{"formula": "Ni3Si", "sg": "I-4", "xc": "r2SCAN", "ρ_calc [g/cm^3]": 7.79, "formation energy with respect to competing phases [meV per atom]": 80, "cohesive energy (E_coh) [eV per atom]": 5.01, "density of states at the Fermi level [per eV per atom]": 0.62, "expt.": "Ni3Si (Pm-3m): density = 7.857 g/cm³ (X-ray)"}
{"formula": "Bi2CoMnO6", "sg": "R3, No. 146", "xc": "r2SCAN+U", "ρ_calc [g/cm^3]": 8.65, "formation energy with respect to competing phases [meV per atom]": 20}
{"formula": "NaAlSi2N4", "sg": "P21, No. 4", "xc": "r2SCAN", "ρ_calc [g/cm^3]": 3.18, "cohesive energy (E_coh) [eV per atom]": 5.32}
{"formula": "LiCuSe", "sg": "Pnma, No. 62", "xc": "r2SCAN", "ρ_calc [g/cm^3]": 4.28, "formation energy with respect to competing phases [meV per atom]": 63, "cohesive energy (E_coh) [eV per atom]": 3.40}
{"formula": "Na3TiCl6", "sg": "P21/c, No. 14", "xc": "r2SCAN+U", "ρ_calc [g/cm^3]": 2.38, "formation energy with respect to competing phases [meV per atom]": 1}
{"formula": "CsCrBr3", "sg": "C2/c, No. 15", "xc": "PBE", "ρ_calc [g/cm^3]": 4.07, "cohesive energy (E_coh) [eV per atom]": 2.95}
{"formula": "RbPbCl3", "sg": "Pnma, No. 62", "xc": "r2SCAN+rVV10", "ρ_calc [g/cm^3]": 4.46, "formation energy with respect to competing phases [meV per atom]": 41, "cohesive energy (E_coh) [eV per atom]": 3.35}
{"formula": "Sr2Rh", "sg": "Pnma, No. 62", "xc": "r2SCAN", "ρ_calc [g/cm^3]": 5.12, "cohesive energy (E_coh) [eV per atom]": 3.15, "density of states at the Fermi level [per eV per atom]": 0.59}
{"formula": "CaBe(CO3)2", "sg": "C2221", "xc": "r2SCAN", "ρ_calc [g/cm^3]": 2.14, "formation energy with respect to competing phases [meV per atom]": 28, "cohesive energy (E_coh) [eV per atom]": 6.03}
{"formula": "Ba8SiAs4Te4", "sg": "F-43m", "xc": "r2SCAN+rVV10", "ρ_calc [g/cm^3]": 4.94, "formation energy with respect to competing phases [meV per atom]": 125, "cohesive energy (E_coh) [eV per atom]": 4.16}
{"formula": "NaFeBO3", "sg": "P63/m", "xc": "r2SCAN+U", "ρ_calc [g/cm^3]": 3.25, "formation energy with respect to competing phases [meV per atom]": 21}
{"formula": "Cs3Pd3Tl4", "sg": "R-3m, No. 166", "xc": "r2SCAN", "ρ_calc [g/cm^3]": 5.25, "formation energy with respect to competing phases [meV per atom]": 172, "cohesive energy (E_coh) [eV per atom]": 2.31, "density of states at the Fermi level [per eV per atom]": 0.69}
{"formula": "K2Be5H12", "sg": "P1", "case": "no spin", "xc": "r2SCAN", "ρ_calc [g/cm^3]": 1.15, "cohesive energy (E_coh) [eV per atom]": 2.76}
{"formula": "CuScSe2", "sg": "P3m1, No. 156", "xc": "r2SCAN+D4", "ρ_calc [g/cm^3]": 5.35, "formation energy with respect to competing phases [meV per atom]": 13, "expt.": "CuScSe2 (trigonal, P-3): density = 5.39 g/cm³ (X-ray)"}
{"formula": "SiAsH", "sg": "R-3, No. 148", "xc": "r2SCAN+rVV10", "ρ_calc [g/cm^3]": 3.28, "cohesive energy (E_coh) [eV per atom]": 3.44}
{"formula": "BaRu2B2", "sg": "I4/mmm, No. 139", "xc": "r2SCAN", "ρ_calc [g/cm^3]": 6.63, "cohesive energy (E_coh) [eV per atom]": 5.77, "density of states at the Fermi level [per eV per atom]": 0.48}
{"formula": "Mg4H(BH4)7", "sg": "Cm, No. 8", "xc": "r2SCAN", "ρ_calc [g/cm^3]": 0.56, "formation energy with respect to competing phases [meV per atom]": 5, "cohesive energy (E_coh) [eV per atom]": 3.20}
{"formula": "AgCuS4", "sg": "P2/m, No. 10", "xc": "r2SCANh", "ρ_calc [g/cm^3]": 4.57}
{"formula": "MnFeO3(OH)", "sg": "Pm, No. 6", "xc": "r2SCAN+U", "ρ_calc [g/cm^3]": 4.79, "formation energy with respect to competing phases [meV per atom]": 39}
{"formula": "NaWF4", "sg": "C2/c, No. 15", "xc": "r2SCAN", "ρ_calc [g/cm^3]": 5.98, "formation energy with respect to competing phases [meV per atom]": 133, "cohesive energy (E_coh) [eV per atom]": 4.70}
{"formula": "BaPb2TeO8", "sg": "C2/m", "xc": "r2SCAN", "ρ_calc [g/cm^3]": 6.56, "formation energy with respect to competing phases [meV per atom]": 128, "cohesive energy (E_coh) [eV per atom]": 4.07}
{"formula": "Li7P5", "sg": "I-42m, No. 121", "xc": "LAK", "ρ_calc [g/cm^3]": 1.73}
{"formula": "BiBO3", "sg": "R3m, No. 160", "xc": "r2SCAN+rVV10", "ρ_calc [g/cm^3]": 7.44, "formation energy with respect to competing phases [meV per atom]": 50, "cohesive energy (E_coh) [eV per atom]": 5.47}
{"formula": "Ba2TiVO6", "sg": "I4mm, No. 107", "xc": "r2SCAN+U", "ρ_calc [g/cm^3]": 6.09, "formation energy with respect to competing phases [meV per atom]": 39}
{"formula": "Tl2Te", "sg": "Fm-3m, No. 225", "xc": "r2SCAN+rVV10", "ρ_calc [g/cm^3]": 7.62, "cohesive energy (E_coh) [eV per atom]": 2.62, "density of states at the Fermi level [per eV per atom]": 0.03, "expt.": "Tl2Te (C2/c): cohesive energy = 2.22 eV per atom (heats of formation)"}
{"formula": "Ti7F27", "sg": "R-3, No. 148", "xc": "r2SCAN+U", "ρ_calc [g/cm^3]": 3.14, "formation energy with respect to competing phases [meV per atom]": -2}
{"formula": "SrPd2Ga2", "sg": "I4/mmm, No. 139", "xc": "r2SCAN", "ρ_calc [g/cm^3]": 7.25, "formation energy with respect to competing phases [meV per atom]": 33, "cohesive energy (E_coh) [eV per atom]": 3.87, "density of states at the Fermi level [per eV per atom]": 0.51}
{"formula": "Ti6InAlN2", "sg": "Fm-3m, No. 225", "xc": "r2SCAN", "ρ_calc [g/cm^3]": 5.32, "formation energy with respect to competing phases [meV per atom]": 43, "cohesive energy (E_coh) [eV per atom]": 5.36, "density of states at the Fermi level [per eV per atom]": 0.87}
{"formula": "Tl2NiMnCl6", "sg": "P4/mbm", "xc": "r2SCAN+U", "ρ_calc [g/cm^3]": 5.10, "formation energy with respect to competing phases [meV per atom]": 24}
{"formula": "Th2ZnAl3", "sg": "P6/mmm, No. 191", "xc": "r2SCAN", "ρ_calc [g/cm^3]": 7.29, "formation energy with respect to competing phases [meV per atom]": -18, "cohesive energy (E_coh) [eV per atom]": 4.49, "density of states at the Fermi level [per eV per atom]": 0.46}
{"formula": "Li2CaF4", "sg": "P4/nmm, No. 129", "xc": "r2SCAN", "ρ_calc [g/cm^3]": 2.90, "formation energy with respect to competing phases [meV per atom]": 47, "cohesive energy (E_coh) [eV per atom]": 4.84}
{"formula": "Th3N4", "sg": "R-3m, No. 166", "xc": "PBE", "ρ_calc [g/cm^3]": 10.47, "cohesive energy (E_coh) [eV per atom]": 7.30, "expt.": "density = 10400 kg/m³ (hexagonal)"}